{"formula": "Pd₈Au", "sg": "I4/mmm, No. 139", "xc": "r2SCAN", "elastic constant (C11) [GPa]": 261, "elastic constant (C12) [GPa]": 123, "elastic constant (C13) [GPa]": 160, "elastic constant (C33) [GPa]": 215, "elastic constant (C44) [GPa]": 67.3, "elastic constant (C66) [GPa]": 24.5}
{"formula": "BaMnIrAs₂", "sg": "I4̄m2, No. 119", "xc": "r2SCAN", "elastic constant (C11) [GPa]": 127, "elastic constant (C12) [GPa]": 34.7, "elastic constant (C13) [GPa]": 59.5, "elastic constant (C33) [GPa]": 96.9, "elastic constant (C44) [GPa]": 36.5, "elastic constant (C66) [GPa]": 37.7}
{"formula": "picromerite (K₂Mg(SO₄)₂·6H₂O)", "xc": "r2SCAN", "elastic constant (C44) [GPa]": 10.2, "elastic constant (C55) [GPa]": 16.2, "elastic constant (C66) [GPa]": 9.4, "elastic constant (C15) [GPa]": -3.6, "elastic constant (C25) [GPa]": 0.6, "elastic constant (C35) [GPa]": -0.2}
{"formula": "TiV5Sn2", "sg": "P-4m2", "xc": "r2SCAN", "elastic constant (C11) [GPa]": 233, "elastic constant (C12) [GPa]": 57.5, "elastic constant (C13) [GPa]": 64.9, "elastic constant (C33) [GPa]": 210, "elastic constant (C44) [GPa]": 52.9, "elastic constant (C66) [GPa]": 49.0}
{"formula": "Cr5Se8", "sg": "C2/m", "xc": "r2SCAN", "elastic constant (C46) [GPa]": -3.4}
{"formula": "Sc₃HfTi₂N₆", "sg": "C2/m, No. 12", "xc": "r2SCAN", "elastic constant (C44) [GPa]": 190, "elastic constant (C55) [GPa]": 188, "elastic constant (C66) [GPa]": 186, "elastic constant (C15) [GPa]": -7.2, "elastic constant (C25) [GPa]": 6.2, "elastic constant (C35) [GPa]": 0.9}
{"formula": "BaCuGe₃", "sg": "I4mm, No. 107", "xc": "r2SCAN", "elastic constant (C11) [GPa]": 112, "elastic constant (C12) [GPa]": 52.8, "elastic constant (C13) [GPa]": 38.2, "elastic constant (C33) [GPa]": 109, "elastic constant (C44) [GPa]": 51.3, "elastic constant (C66) [GPa]": 39.8}
{"formula": "Ba₃W₂O₉", "sg": "R3̄c, No. 167", "xc": "r2SCAN", "elastic constant (C11) [GPa]": 158, "elastic constant (C12) [GPa]": 64.6, "elastic constant (C13) [GPa]": 33.1, "elastic constant (C33) [GPa]": 127, "elastic constant (C44) [GPa]": 9.1, "elastic constant (C14) [GPa]": -2.9}
{"formula": "PdAuSi", "sg": "F4̄3m, No. 216", "xc": "r2SCAN", "elastic constant (C11) [GPa]": 196, "elastic constant (C12) [GPa]": 135, "elastic constant (C44) [GPa]": 38.0}
{"formula": "Sc₃Cu₂Zn₄", "sg": "C2/m, No. 12", "xc": "r2SCAN", "elastic constant (C46) [GPa]": -15.1}
{"formula": "C₈H₁₆Mn₃N₆O₁₆", "sg": "P1̄, No. 2", "xc": "r2SCAN+U+rVV10", "elastic constant (C45) [GPa]": -8.5, "elastic constant (C46) [GPa]": 0.3, "elastic constant (C56) [GPa]": 1.3}
{"formula": "nickel phosphorus triselenide (NiPSe₃)", "sg": "C2/m, No. 12", "xc": "r2SCAN+rVV10", "elastic constant (C11) [GPa]": 132, "elastic constant (C12) [GPa]": 33.9, "elastic constant (C13) [GPa]": 7.1, "elastic constant (C22) [GPa]": 132, "elastic constant (C23) [GPa]": 7.8, "elastic constant (C33) [GPa]": 35.1}
{"formula": "BaSrYWO6", "sg": "P-1", "xc": "r2SCAN+U", "elastic constant (C45) [GPa]": -0.2, "elastic constant (C46) [GPa]": 2.8, "elastic constant (C56) [GPa]": 7.2}
{"formula": "HfZr₂IrAg₂Al₃", "sg": "Amm2, No. 38", "xc": "r2SCAN", "elastic constant (C11) [GPa]": 189, "elastic constant (C12) [GPa]": 119, "elastic constant (C13) [GPa]": 108, "elastic constant (C22) [GPa]": 191, "elastic constant (C23) [GPa]": 97.6, "elastic constant (C33) [GPa]": 196}
{"formula": "Ca2TiPt7P3", "sg": "I-4m2", "xc": "r2SCAN", "elastic constant (C11) [GPa]": 233, "elastic constant (C12) [GPa]": 120, "elastic constant (C13) [GPa]": 134, "elastic constant (C33) [GPa]": 253, "elastic constant (C44) [GPa]": 62.5, "elastic constant (C66) [GPa]": 43.3}
{"formula": "Ba₃Si₂As₄", "sg": "C2/c, No. 15", "xc": "r2SCAN+rVV10", "elastic constant (C46) [GPa]": -0.4}